First-principles data

SrCaCr(PO₄)₂ (P1̄) was studied in r2SCAN+U, where its electron mass 9° off the [110] direction equals 12 m_e and its electron effective mass at 17° from c* equals 31 m_e.